Calculated properties

| Compound | System | Theory | Remark | Fraction of the mode's kinetic energy localized on the defect's Si atom | Fractional contribution to the mode's kinetic energy from the largest contributor of 3 nitrogen atoms 1.80 Å from the defect's silicon | Mode kinetic energy fraction on N at 1.80 Å from the defect Si atom (2nd highest value among 3 such neighbors) | Fraction of the mode's kinetic energy on an N atom 1.80 Å from the defect's Si (3rd largest fraction among 3 such atoms) | Modal KE fraction (N neighbour, 1.70 Å from defect Si) | Mode KE fraction on one nearby Ga |
|---|---|---|---|---|---|---|---|---|---|
| α-gallium nitride | Si–vacancy complex (Si_Ga–V_Ga), charge 0, C1 symmetry, local vibrational mode: the 6th highest of 7, in a phonon gap | DFT (r2SCAN) | the ground state's spin is unsure | 0.44 | 0.10 | 0.09 | 0.06 | 0.05 | 0.03 |